First-principles data

Compound	System	Method	Remark	Reaction energy ΔE for taking up the ligand [eV]
β-ZrF4(-111) surface	reaction Zr* + F* + Sn(acac)2(g) → Zr(acac)* + SnF(acac)(g) at a top Zr atom (originally bonded to 6 F), lateral cell area of 1.80 nm²	HSE06-D3(BJ)//r2SCAN+rVV10	not checked against measurements	-0.65